DFT results

When fcc Al(100) on top of tetragonal K2MgH4(001) is calculated with r²SCAN+rVV10 (remark: this method failed a lab check: work of separation), the ideal work of separation is 0.283 J/m². We ran r²SCAN+rVV10 on cubic KCl(100) on top of rhombohedral Bi2GeTe4(0001) and found that its ideal work of separation is 0.184 J/m², its closest atomic contact across the interface is 3.60 Å and its potential step due to the interface dipole is -0.300 eV. When wurtzite-derived Zn2PN3(100) on top of perovskite LaRhO3(110) is calculated with r²SCAN+rVV10, the ideal work of separation is 1.97 J/m², the closest atomic contact across the interface is 1.94 Å and the potential step due to the interface dipole is 1.23 eV. We ran r²SCAN+rVV10 on fcc Al(100) on top of cubic KTaO3(100) and found that its closest atomic contact across the interface is 1.80 Å and its potential step due to the interface dipole is 2.36 eV. When C2/m NbAs2(20-1) on P2/c LuTaO4(11-1) is calculated with r²SCAN+rVV10 (remark: this method failed a lab check: work of separation), the ideal work of separation is 0.896 J/m². We ran r²SCAN+rVV10 on hexagonal MoS2(0001) on top of cubic GeTe(111) and found that its ideal work of separation is 0.325 J/m², its closest atomic contact across the interface is 3.01 Å and its potential step due to the interface dipole is 0.162 eV. We ran r²SCAN+rVV10 on Fm-3m Al(100) on P-4m2 InGaAs2(100) [zincblende (110)], fit 3 (remark: this method failed a lab check: work of separation) and found that its ideal work of separation is 1.04 J/m². We ran r²SCAN+rVV10 on orthorhombic ZnSiN2(010) on top of cubic RbCl(100) and found that its ideal work of separation is 0.386 J/m², its closest atomic contact across the interface is 2.23 Å and its potential step due to the interface dipole is 1.56 eV. We ran r²SCAN+rVV10 with HSE06 band edges on ML TiS3 contacted by W(110) (remark: the sheet didn't stay whole; this method failed a lab check: a barrier's change between two contacts, against spectra) and found that its Φ_Bn is -0.0239 eV and its Φ_Bp is 1.14 eV. We ran r²SCAN+rVV10 on tetragonal MgH2(110) on top of trigonal SnS2(0001) and found that its ideal work of separation is 0.215 J/m², its closest atomic contact across the interface is 2.63 Å and its potential step due to the interface dipole is -0.00758 eV. We ran r²SCAN+rVV10 on tetragonal Sr2Nb5O9(001) on top of cubic TiN(100) and found that its ideal work of separation is 2.68 J/m², its closest atomic contact across the interface is 2.09 Å and its contact potential difference V_CPD is 0.363 eV. When ML SnO contacted by Pt(111) is calculated with r²SCAN+rVV10 (remark: the sheet didn't stay whole), the rigid work of separation is 2.48 J/m², the monolayer–substrate separation is 2.21 Å, the contact work function is 5.87 eV and the sheet-induced vacuum level shift is -1.86 eV.